First-principles data

Within PBEsol with a finer k-mesh on r²SCAN+rVV10 geometries, a shorted capacitor of polar (Pca21) Hf0.5Zr0.5O2 (001) between Ti-ended TiN(111) electrodes (8 cation planes thick, ordered alloy, rock-salt TiN strained to fit the film, abrupt single-domain model, polarization counted from cubic fluorite, with 1 O removed for each outermost cation at its top interface, polarized toward the top interface) (remark: the same calculation in HSE06 missed its lab check; a band edge is near the Fermi level in r2SCAN+rVV10, so carriers may spill into the film; electrons in the film probably pin an interface's barrier) is found to have a conduction-band offset from the electrode Fermi level (P toward the interface) of 0.16 eV.
Within LDA on r²SCAN+rVV10 geometries, a polar tetragonal (P4mm) PbZr0.5Ti0.5O3(001) slab between the (001) faces of two short-circuited nickel electrodes (17 cation planes, (Zr,Ti)O2-terminated ordered alloy, face-centred cubic Ni strained to fit the film, abrupt monodomain) (remark: the same calculation in HSE06 missed its lab check; carriers spilled into the film in r2SCAN+rVV10, so barriers and fields reflect a pinned band edge, not the interface) is found to have an n-type Schottky barrier with polarisation pointing away from the interface of 1.21 eV, a conduction-band offset from the electrode Fermi level (P toward the interface) of -0.20 eV, a hole Schottky barrier height with polarization pointing away from the interface of 1.15 eV and a Schottky barrier for holes ΦBp (P toward the contact) of 2.57 eV.
wurtzite Al0.67Sc0.33N(0001) grown on Pt(111) and capped with W(110), under short-circuit conditions (8 cation planes thick, ordered alloy with zigzag chains of the rarer cation, fcc Pt and bcc W strained to fit the film, abrupt single-domain model, polarized away from the top interface) was studied in spin-polarized r²SCAN+rVV10 on geometries relaxed without spin (remark: the same calculation in HSE06 missed its lab check; an electrode reconstructed), where its n-type Schottky barrier with polarisation pointing away from the interface equals 1.02 eV, its conduction-band offset from the electrode Fermi level (P toward the interface) equals 2.22 eV, its hole Schottky barrier height with polarization pointing away from the interface equals 2.38 eV and its Schottky barrier for holes ΦBp (P toward the contact) equals 1.18 eV.
Within r²SCAN+rVV10, a shorted capacitor of polar (Pca21) ZrO2 (001) on Ti-ended TiN(111) and under Mo(110) (8 cation planes thick, rock-salt TiN and bcc Mo strained to fit the film, abrupt single-domain model, polarization counted from cubic fluorite, polarized toward the top interface) (remark: the same calculation in HSE06 missed its lab check) is found to have an n-type Schottky barrier with polarisation pointing away from the interface of 0.88 eV, a conduction-band offset from the electrode Fermi level (P toward the interface) of 1.51 eV, a hole Schottky barrier height with polarization pointing away from the interface of 3.54 eV and a Schottky barrier for holes ΦBp (P toward the contact) of 2.91 eV.
a shorted capacitor of wurtzite Al0.67Sc0.33N (0001) between Pt(111) electrodes (8 cation planes thick, ordered alloy with zigzag chains of the rarer cation, fcc Pt strained to fit the film, single domain, with 1/3 F added for each outermost cation at its top interface, polarized toward the top interface) was studied in RPBE on r²SCAN+rVV10 geometries (remark: the same calculation in HSE06 missed its lab check), where its n-type Schottky barrier with polarisation pointing away from the interface equals 1.53 eV, its conduction-band offset from the electrode Fermi level (P toward the interface) equals 0.80 eV, its hole Schottky barrier height with polarization pointing away from the interface equals 1.20 eV and its Schottky barrier for holes ΦBp (P toward the contact) equals 1.94 eV.
Within LDA on r²SCAN+rVV10 geometries, a short-circuited Ru(0001)/HfO2(111)/Ru(0001) capacitor with a polar Pca2_1 film (6 cation planes thick, hcp Ru strained to fit the film, abrupt single-domain model, polarization counted from cubic fluorite, with 1/2 N added for each outermost cation at its top interface, polarized toward the top interface) (remark: the same calculation in HSE06 missed its lab check) is found to have an n-type Schottky barrier with polarisation pointing away from the interface of 1.80 eV, a conduction-band offset from the electrode Fermi level (P toward the interface) of 2.11 eV, a hole Schottky barrier height with polarization pointing away from the interface of 2.51 eV and a Schottky barrier for holes ΦBp (P toward the contact) of 2.20 eV.
a Rh(110)/m-Hf0.5Zr0.5O2(001) (P21/c)/Rh(110) capacitor under short-circuit boundary conditions (8 cation planes thick, ordered alloy, clamped to the polar phase's lattice, twofold axis a along the polar phase's long axis, fcc Rh strained to fit the film, abrupt single-domain model) was studied in TASK on r²SCAN+rVV10 geometries (remark: the same calculation in HSE06 missed its lab check), where its mean of the top- and bottom-electrode barrier heights for electrons equals 1.85 eV and its hole Schottky barrier φp (top and bottom interface average) equals 3.29 eV.
Within TASK on r²SCAN+rVV10 geometries, a shorted capacitor of tetragonal (P4mm) PbTiO3 (001) on SrO-ended SrRuO3(001) and under SrO-ended SrMoO3(001) (17 cation planes thick, ending in TiO2, cubic perovskite SrRuO3 and cubic perovskite SrMoO3 strained to fit the film, abrupt single-domain model, polarized away from the top interface, reached by spontaneous reversal from the opposite polarity) (remark: the same calculation in HSE06 missed its lab check; carriers spilled into the film in r2SCAN+rVV10, so barriers and fields reflect a pinned band edge, not the interface) is found to have an n-type Schottky barrier with polarisation pointing away from the interface of 0.96 eV, a conduction-band offset from the electrode Fermi level (P toward the interface) of -0.34 eV, a hole Schottky barrier height with polarization pointing away from the interface of 1.52 eV and a Schottky barrier for holes ΦBp (P toward the contact) of 2.82 eV.
a polar tetragonal (P4mm) BaTiO3(001) slab between the (001) faces of two short-circuited platinum electrodes (17 cation planes thick, ending in BaO, fcc Pt strained to fit the film, abrupt single-domain model, with La in place of all the outermost cations at its top interface, polarized away from the top interface, reached by spontaneous reversal from the opposite polarity) was studied in PBEsol with a finer k-mesh on r²SCAN+rVV10 geometries (remark: the same calculation in HSE06 missed its lab check), where its n-type Schottky barrier with polarisation pointing away from the interface equals 0.85 eV, its conduction-band offset from the electrode Fermi level (P toward the interface) equals 0.98 eV, its hole Schottky barrier height with polarization pointing away from the interface equals 0.98 eV and its Schottky barrier for holes ΦBp (P toward the contact) equals 0.85 eV.
Within TASK on r²SCAN+rVV10 geometries, an orthorhombic (Pca2_1) Hf0.5Zr0.5O2(001) ferroelectric capacitor with O-terminated RuO2(100) electrodes at zero bias (10 cation planes thick, ordered alloy, rutile RuO2 strained to fit the film, abrupt single-domain model, polarization counted from cubic fluorite) (remark: the same calculation in HSE06 missed its lab check; sensitive to spin) is found to have an n-type Schottky barrier with polarisation pointing away from the interface of 4.15 eV, a conduction-band offset from the electrode Fermi level (P toward the interface) of 2.37 eV, a hole Schottky barrier height with polarization pointing away from the interface of 1.16 eV and a Schottky barrier for holes ΦBp (P toward the contact) of 2.94 eV.
Within PBEsol with a finer k-mesh on r²SCAN+rVV10 geometries, a shorted capacitor of polar (Pca21) HfO2 (001) between Ti-ended TiN(111) electrodes (8 cation planes thick, rock-salt TiN strained to fit the film, abrupt single-domain model, polarization counted from cubic fluorite, with 1/2 O removed for each outermost cation at its top interface, polarized away from the top interface) (remark: the same calculation in HSE06 missed its lab check) is found to have an n-type Schottky barrier with polarisation pointing away from the interface of 1.04 eV, a conduction-band offset from the electrode Fermi level (P toward the interface) of 1.09 eV, a hole Schottky barrier height with polarization pointing away from the interface of 3.35 eV and a Schottky barrier for holes ΦBp (P toward the contact) of 3.29 eV.
Within r²SCAN+rVV10, a polar tetragonal (P4mm) PbZr0.5Ti0.5O3(001) slab between the (001) faces of two short-circuited rhodium electrodes (17 cation planes, (Zr,Ti)O2-terminated ordered alloy, face-centred cubic Rh strained to fit the film, abrupt monodomain) (remark: the same calculation in HSE06 missed its lab check; the electrode is strained by up to 6.0%) is found to have an n-type Schottky barrier with polarisation pointing away from the interface of 1.47 eV, a conduction-band offset from the electrode Fermi level (P toward the interface) of 0.49 eV, a hole Schottky barrier height with polarization pointing away from the interface of 1.34 eV and a Schottky barrier for holes ΦBp (P toward the contact) of 2.32 eV.